Calculated properties

a Si dangling bond (backed by three C) with added SH near the interface of SiO2 on the polar faces of 4H-SiC, 0.8 Å into the 4H-SiC from interface 1, the Si face, (0001), of 4H-SiC against SiO2
functional: HSE06 hybrid DFT
remark: one site in one model; the passivant also bonds to other atoms
total spin magnetisation in charge state +2: 0.00 μB

structural model 4 of the Si(001)/SiO2 interface, Si dangling bond (backed by three Si, a centre of the Pb family) near the interface, in the silicon, 1.3 Å away from interface 1
functional: HSE06 hybrid DFT
remark: one site in one model
total spin magnetisation in charge state 0: 1 μB
nearest-neighbour distance of the Si atom (Si–Si), q = 0: 2.327 Å
IAO charge of the Si atom, charge state 0: -0.12 e
maximum Hirshfeld spin moment on a single atom (Si), charge state 0: 0.60 μB

Sn-for-S substitution in suspended single-layer SnS with puckered (phosphorene-like) structure
functional: HSE06 hybrid DFT
remark: such sites, shapes and spins missed their lab check
net spin polarization N_↑ − N_↓ in the +2 charge state: 0.0 μB
net spin polarization N_↑ − N_↓ in the +1 charge state: 1 μB
net spin polarization N_↑ − N_↓ in the 0 charge state: 0.0 μB
net spin polarization N_↑ − N_↓ in the -1 charge state: 1 μB
net spin polarization N_↑ − N_↓ in the -2 charge state: 0.0 μB

near-interface V_O at the cation-terminated In0.5Ga0.5As(001)/Al2O3 interface, 4.5 Å into the amorphous Al2O3 from interface 2, the lower cation-terminated (001) face of In0.5Ga0.5As against Al2O3, at a site bonded to 3 Al
functional: HSE06 hybrid DFT
remark: one site in one model
total spin magnetisation in charge state 0: 0.00 μB
nearest Al–Al spacing across the vacancy for q = 0: 2.89 Å

a-HfO2/a-Al2O3 interface with a nearby oxygen vacancy, 0.5 Å from interface 2 in a-Al2O3, coordinated by 2 Al and 1 Hf
functional: HSE06 hybrid DFT
remark: one site in one model
total spin magnetisation in charge state -1: 1 μB
shortest Al-Hf distance across the vacancy in charge state -1: 3.01 Å
maximum Hirshfeld spin moment on a single atom (Hf), charge state -1: 0.27 μB

V_O–2H complex near the interface of a-Al2O3 on a-SiO2, depth in a-Al2O3 = 1.2 Å, relative to interface 1
functional: HSE06 hybrid DFT
remark: one site in one model; the passivant doesn't stay bonded at the defect
total spin magnetisation in charge state +3: 1 μB
maximum Hirshfeld spin moment on a single atom (Al), charge state +3: 0.31 μB

V_O + 2 F near the amorphous SiO2/amorphous InGaZnO4 interface, model 2, depth in a-InGaZnO4 = 2.3 Å, relative to interface 1
functional: HSE06 hybrid DFT
remark: one site in one model
total spin magnetisation in charge state 0: 0.00 μB

an adatom of In on free-standing monolayer 2H-MoTe2
functional: HSE06 hybrid DFT
remark: the spin is unsure; may be a broken-symmetry spin state; such sites, shapes and spins missed their lab check
net spin polarization N_↑ − N_↓ in the -1 charge state: 0.0 μB

interstitial H near the interface of pseudomorphic Si0.5Ge0.5 on Si(001), 1.4 Å into the Si0.5Ge0.5 from interface 1, bonded to 1 Ge + 1 Si at charge +1, bonded to 1 Si at charge -1
functional: HSE06 hybrid DFT
remark: one site in one model
total spin magnetisation in charge state -1: 0.00 μB
nearest-neighbour distance of the H atom (H–Si), q = -1: 1.646 Å
IAO charge of the H atom, charge state -1: -0.22 e

Y adatom on free-standing monolayer 2H-MoSe2
functional: HSE06 hybrid DFT
remark: the same atoms are lower as another defect; the spin is unsure; such sites, shapes and spins missed their lab check
net spin polarization N_↑ − N_↓ in the 0 charge state: 3 μB

Pd adatom on free-standing monolayer 2H-MoS2
functional: HSE06 hybrid DFT
remark: such sites, shapes and spins missed their lab check
net spin polarization N_↑ − N_↓ in the +1 charge state: 1 μB
nearest-neighbor distance of the Pd atom (to S) in the +1 charge state: 2.38 Å
height of the Pd atom above the outermost atomic plane (q = +1): 1.38 Å
Bader net charge on palladium in charge state +1: 0.30 e
net spin polarization N_↑ − N_↓ in the 0 charge state: 0.0 μB
nearest-neighbor distance of the Pd atom (to S) in the 0 charge state: 2.33 Å

interstitial Mo atom in a-SiC:H with 42% H, charge +2 e, most stable site in each amorphous cell, cell-averaged
functional: r2SCAN meta-GGA
remark: the glass is a bond-switching model
M_tot: 0.7 μB

an extra Ru atom in hydrogenated amorphous silicon, with 10% H, charge +2, mean over cells' lowest sites
functional: r2SCAN meta-GGA
remark: a learned potential made the glass; charge or spin leaves the guest in some cells
M_tot: 0 μB

vacant Ge site near the interface between a pseudomorphic Si0.75Ge0.25 layer and its Si(001) substrate, 4.9 angstroms inside the Si0.75Ge0.25 from interface 1, at a site with 1 Ge and 3 Si bonds
functional: HSE06 hybrid DFT
remark: one site in one model
total spin magnetisation in charge state 0: 0.00 μB
nearest Si–Si spacing across the vacancy for q = 0: 2.96 Å

an O vacancy with added 2 H near the interface of amorphous HfO2 on amorphous InGa3Zn2O8, 1.4 Å into the amorphous InGa3Zn2O8 from interface 1
functional: HSE06 hybrid DFT
remark: one site in one model; the passivant doesn't stay bonded at the defect
total spin magnetisation in charge state +2: 0.00 μB

an O vacancy with added F near the interface of amorphous HfO2 on amorphous In2O3, 0.0 Å into the amorphous HfO2 from interface 1
functional: HSE06 hybrid DFT
remark: one site in one model
total spin magnetisation in charge state +1: 0.00 μB
nearest-neighbour distance of the F atom (F–Hf), q = +1: 2.219 Å
IAO charge of the F atom, charge state +1: -0.50 e

an O vacancy near the interface of monoclinic ZrO2(001) on amorphous SiO2, 0.6 Å into the amorphous SiO2 from interface 1, at a site bonded to 1 Si + 1 Zr
functional: HSE06 hybrid DFT
remark: one site in one model
total spin magnetisation in charge state -1: 1 μB
shortest Si-Zr distance across the vacancy in charge state -1: 2.73 Å
maximum Hirshfeld spin moment on a single atom (Zr), charge state -1: 0.71 μB

Ag adatom on free-standing monolayer 2H-WSe2
functional: HSE06 hybrid DFT
remark: such sites, shapes and spins missed their lab check
net spin polarization N_↑ − N_↓ in the +1 charge state: 0.0 μB
nearest-neighbor distance of the Ag atom (to Se) in the +1 charge state: 2.78 Å
height of the Ag atom above the outermost atomic plane (q = +1): 2.02 Å
Bader net charge on silver in charge state +1: 0.54 e
net spin polarization N_↑ − N_↓ in the 0 charge state: 1 μB
nearest-neighbor distance of the Ag atom (to Se) in the 0 charge state: 3.01 Å

Ag on Pt's site in free-standing monolayer 1T-PtSe2
functional: HSE06 hybrid DFT
remark: the spin is unsure; such sites, shapes and spins missed their lab check
net spin polarization N_↑ − N_↓ in the +1 charge state: 0.0 μB
net spin polarization N_↑ − N_↓ in the -1 charge state: 0.0 μB

an O vacancy with added F near the interface of amorphous Al2O3 on amorphous InGaZnO4, 0.2 Å into the amorphous InGaZnO4 from interface 1
functional: HSE06 hybrid DFT
remark: one site in one model
total spin magnetisation in charge state +1: 0.00 μB
nearest-neighbour distance of the F atom (F–Ga), q = +1: 1.871 Å
IAO charge of the F atom, charge state +1: -0.55 e

undercoordinated Si atom with three Si neighbours near the interface of a ZrO2/SiO2 stack on Si(001), 0.7 Å deep in Si, interface 4, bottom Si(001)/SiO2 interface
functional: HSE06 hybrid DFT
remark: one site in one model
total spin magnetisation in charge state 0: 1 μB
nearest-neighbour distance of the Si atom (Si–Si), q = 0: 2.328 Å
IAO charge of the Si atom, charge state 0: -0.05 e
maximum Hirshfeld spin moment on a single atom (Si), charge state 0: 0.55 μB

a-HfO2/a-InGaZnO4 interface with a nearby oxygen vacancy, at a depth of 0.1 Å in amorphous InGaZnO4 from interface 2, with 2 Hf, 1 In and 1 Zn nearest neighbors
functional: HSE06 hybrid DFT
remark: one site in one model
total spin magnetisation in charge state 0: 0.00 μB
shortest Zn-In distance across the vacancy in charge state 0: 2.81 Å

an N dangling bond (backed by three Ga) near the interface of Si3N4 on the polar faces of Al0.25Ga0.75N, 1.0 Å into the Al0.25Ga0.75N from interface 2, the N face, (000-1), of Al0.25Ga0.75N against Si3N4
functional: HSE06 hybrid DFT
remark: one site in one model
total spin magnetisation in charge state -1: 0.00 μB
nearest-neighbour distance of the N atom (N–Ga), q = -1: 1.843 Å
IAO charge of the N atom, charge state -1: -0.93 e

V_Si near the HfO2/Si(001) interface, 4-fold Si-coordinated site in Si, 8.5 Å away from interface 1, where the upper Si(001) face meets HfO2
functional: HSE06 hybrid DFT
remark: one site in one model
total spin magnetisation in charge state 0: 0.00 μB
nearest Si–Si spacing across the vacancy for q = 0: 2.98 Å